Compound	Space group	Case	Method	Frequency below which heat is carried (50%) [cm-1]	Frequency below which heat is carried (90%) [cm-1]
NaBa3TaS6	R-3c	at 300 K	r2SCAN+rVV10	34	93